When a W_Ti center in antiferrodistortive strontium titanate (charge +1, spin 1/2, about C1 symmetry, nucleus: O with 1 Ti at 1.96 Å, 1 W at 1.97 Å and 2 Sr at 2.72 to 2.81 Å, 1.97 Å from the atom with the most spin) is calculated with r²SCAN on HSE06 geometries (remark: some of the distortion may be the host's own), the quadrupole coupling eQVzz/h of ¹⁷O is -1.33 MHz and the net spin on the atom (in its Voronoi cell) is 0.018 electrons.
When Ca_Al-Si_Al in α-alumina (charge +2, spin 1, about C1 symmetry, nucleus: O with 3 Al at 1.86 to 1.94 Å, 1 O at 2.13 Å and 1 Ca at 2.14 Å, 5.82 Å from the atom with the most spin) is calculated with r²SCAN on HSE06 geometries, the quadrupole coupling eQVzz/h of ¹⁷O is -6.00 MHz and the net spin on the atom (in its Voronoi cell) is 0.406 electrons.
When Sn_Si-Sn_Si in low quartz (silica) (charge -1, spin 1/2, about C1 symmetry, nucleus: O with 1 Si at 1.60 Å and 1 Sn at 1.97 Å, 3.86 Å from the atom with the most spin) is calculated with r²SCAN on HSE06 geometries (remark: a lower, rearranged state exists), the quadrupole coupling eQVzz/h of ¹⁷O is -4.61 MHz and the net spin on the atom (in its Voronoi cell) is 0.098 electrons.
We ran r²SCAN on HSE06 geometries on a Ni_Zr center in monoclinic zirconia (space group #14) (charge -2, spin 1, about C1 symmetry, nucleus: O with 2 Zr at 1.97 to 2.09 Å and 1 Ni at 1.98 Å, 1.98 Å from the atom with the most spin) and found that its quadrupole coupling eQVzz/h of ¹⁷O is -1.08 MHz and its net spin on the atom (in its Voronoi cell) is 0.055 electrons.